First-principles data

Task: estimate the r2SCAN meta-GGA result for a neutral In vacancy (site 4 of 5) in In5Al3Sb8 [Cm] (48-atom cell) (remark: doubtful: the moment doesn't fit the electron count, so bands are partly filled on this k-mesh).
Answer: theoretical energy of the lowest unoccupied state relative to the highest occupied state 0.000 eV

Task: estimate the HSE06 hybrid DFT result for Sb substituting for Ge (site 1 of 4) in Sn3Ge4Se2Te5 [Cm] (25% Sb).
Answer: theoretical energy of the lowest unoccupied state relative to the highest occupied state 0.000 eV

Task: estimate the r2SCAN+rVV10 result for Cr substituting for V in tetragonal zircon BiVO4 [I41/amd] (1 in 6).
Answer: theoretical energy of the lowest unoccupied state relative to the highest occupied state 0.241 eV

Task: estimate the WC result for a Cd<sub>Hg</sub> (q = 0) center (site 3 of 3) in MgCdHg<sub>6</sub>Se<sub>8</sub> [Amm2] (32-atom supercell).
Answer: theoretical energy of the lowest unoccupied state relative to the highest occupied state 0.000 eV

Q: What does GGA-PBEsol give for InGa2AsSb2 [P3m1]?
A: The theoretical energy of the lowest unoccupied state relative to the highest occupied state is 0.000 eV.

Q: What does SCAN+rVV10 give for a Sn<sub>Sb</sub> center (site 3 of 4) in In<sub>5</sub>GaSb<sub>6</sub> [Pmm2] (on 1 of 12 sublattice sites)?
A: The theoretical energy of the lowest unoccupied state relative to the highest occupied state is 0.000 eV.

Q: What does MS1 give for MgCdHg<sub>2</sub>Se<sub>4</sub> [P3m1]?
A: The theoretical energy of the lowest unoccupied state relative to the highest occupied state is 0.120 eV.

Task: estimate the GGA-PBEsol result for V substituting for Cu in chalcopyrite CuAlS2 [I-42d] (1 in 10).
Answer: theoretical energy of the lowest unoccupied state relative to the highest occupied state 0.000 eV

Q: What does DFT-LDA give for Ga<sub>6</sub>AlAs<sub>4</sub>Sb<sub>3</sub> [P1]?
A: The theoretical energy of the lowest unoccupied state relative to the highest occupied state is 0.123 eV.

Q: What does GGA-PBEsol give for a H<sub>i</sub> (q = 0) center in KNa<sub>2</sub>YI<sub>6</sub> [R3] (30-atom supercell)?
A: The theoretical energy of the lowest unoccupied state relative to the highest occupied state is 0.763 eV.

Task: estimate the rVV10 result for a Sb<sub>Se</sub> center (site 4 of 5) in Hf<sub>4</sub>S<sub>2</sub>Se<sub>5</sub>Te [Pm] (on 1 of 20 sublattice sites).
Answer: theoretical energy of the lowest unoccupied state relative to the highest occupied state 0.000 eV

Q: What does r2SCAN+rVV10 give for a V<sub>As</sub> (q = 0) center (site 1 of 2) in Al<sub>5</sub>As<sub>4</sub>Sb [Imm2] (30-atom supercell) (remark: doubtful: the moment doesn't fit the electron count, so bands are partly filled on this k-mesh)?
A: The theoretical energy of the lowest unoccupied state relative to the highest occupied state is 0.000 eV.

Q: What does MN12-SX give for an Au<sub>Cu</sub> center in CuSiO<sub>3</sub> [Pmma] (on 1 of 6 sublattice sites) (remark: not the ground state)?
A: The theoretical energy of the lowest unoccupied state relative to the highest occupied state is 2.231 eV, the cell spin magnetic moment is 5.999 μB and the maximum spin magnetic moment on a single atom is 0.771 μB.

Task: estimate the optPBE-vdW result for an In<sub>As</sub> (q = 0) center in InGa<sub>3</sub>As<sub>2</sub>Sb<sub>2</sub> [C2] (32-atom supercell).
Answer: theoretical energy of the lowest unoccupied state relative to the highest occupied state 0.000 eV

Q: What does rev-vdW-DF2 give for Al substituting for Hg in AgHg2InS4 [I-42m] (1 in 8)?
A: The theoretical energy of the lowest unoccupied state relative to the highest occupied state is 0.000 eV.

Task: estimate the HSE06 hybrid DFT result for an O<sub>As</sub> center in chalcopyrite CdSnAs<sub>2</sub> (with 6.25% oxygen).
Answer: theoretical energy of the lowest unoccupied state relative to the highest occupied state 0.000 eV